PET-OMat-S+D3(BJ) (machine-learned potential) predicts that rutile stannic oxide [P42/mnm] (-1.2% equibiaxial strain in (100)) (remark: without LO-TO splitting) has an ω_max(Γ) of 734 cm^-1. In experiments on unstrained SnO2 (rutile, P42/mnm), the highest zone-centre phonon is 782 cm⁻¹ (single crystal, B2g, Raman active).
SCAN gives InAl5P4Bi2 [P3m1] a mean density of states in a window of roughly ±0.4 eV centred on EF of 0.167 states/eV per atom.
PBEsol gives La3Fe2Au2 [C2/m] a mean interatomic distance between iron and its 2 nearest neighbouring atoms of 2.120 Å.
r2SCAN predicts that TaRh [P4/mmm] has a bulk modulus B0 of 256 GPa.
HSE12s gives Co2AlGe [P4/mmm] a calculated band-gap energy of 0.0 eV.
r2SCAN predicts that Ca2MgSe3 [Cc] has a ρ_calc of 2.954 g/cm³, a ⟨dNN⟩ of 2.667 Å, a lattice parameter a of 7.736 Å, a b-axis length of 13.61 Å, a c-axis lattice parameter of 7.660 Å and an interaxial angle β in the conventional cell of 107.9 deg.
SevenNet-l3i5 (machine-learned potential) predicts that RuRhNiAl3 [P4mm] has a bulk modulus B0 of 198 GPa.
HSE06 predicts that Pt3Rh [Pm-3m] (at a pressure of 4 GPa) (remark: without LO-TO splitting) has an ω_max(Γ) of 216 cm^-1.
r2SCAN gives LaAuInGe2 [I-4m2] a ρ × λ parallel to the c axis of 12.37 10⁻¹⁶ Ω m².
PBEsol gives SrWO4 (strontium tungsten oxide) [Cmc21] a lowest ω_opt(Γ) (< 0 if imaginary) of -135.3 cm^-1.
rev-vdW-DF2 gives Ta3Ru4Cu [Pmmm] (+4.5% uniaxial strain along [001], other dimensions held) a calculated band-gap energy of 0.0 eV.
r²SCAN+SOC predicts that ordered Cs1.5Rb0.5AuAs [Pm] has an electron band mass of 0.43 m₀.